Computed values

crystal; space group; case; theory; remark; result
theta-Al2O3; C2/m; substitutional hafnium on the aluminum site adjacent to hydrogen in an interstitial position (Hf_Al–H_i), charge -1, Cs symmetry, local vibrational mode: the highest of 3; r2SCAN; -; "harmonic wavenumber 1721 cm-1; harmonic vibrational frequency (100-site supercell, single k-point) 1739 cm-1; ω_harm (defect H → D) 1239 cm-1"
(101)-oriented alpha-cristobalite SiO2 with 4.9 Q3 Si-OH surface sites per nm²; -; band of the O-H stretch of hydrogen-bonded OH bonded to Hf and Si (one mode per cell) at the reacting site after the step O-HfI3* + H → O-HfI2* + HI (earlier: HfI4 binds at O-H and loses I as HI), 1.6 nm² per periodic cell; rev-vdW-DF2; "such values missed their lab check in r2SCAN+rVV10; the product may have lower forms"; harmonic wavenumber 3379 cm-1
AlN(10-10) fully covered with Al–OH and N–H groups (one adsorbate per top-layer Al or N); -; "band of the bend of OH bonded to Al and Hf (the lower in wavenumber of 2 such; one mode per cell) at the reacting site after the step O-H* + HfCl4 → O-HfCl3* + HCl, 0.9 nm² per periodic cell"; PBEsol; "the product may have lower forms; less sure, as it couples to atoms that were held"; harmonic wavenumber 720 cm-1
bare Mo(110); -; gain peak (mostly the symmetric C-H stretch of CH3 bonded to N) in the infrared difference spectrum (after less before, reacting groups only, field normal to the surface, 20 cm-1 line width) of the step NMe2* → MeN=CH2* + H* (earlier: NMe2 is adsorbed alone), 1.1 nm² cell; r²SCAN+rVV10; "such values missed their lab check in r2SCAN+rVV10; the product may have lower forms"; harmonic wavenumber 2960 cm-1